1. MoO₂Cl₂ on 4H-SiC(000-1) terminated by one H atom per surface C atom, molecularly adsorbed at 1.02 per nm²: r2SCAN+rVV10 (remark: the gap nearly closes, so it's sensitive to the cell and method) min. nonbonded d(Mo···H), Mo in adsorbate, H in surface 3.37 angstrom, largest change in molybdenum-chlorine bond length on adsorption 0.008 angstrom, largest change in molybdenum-oxygen bond length on adsorption 0.007 angstrom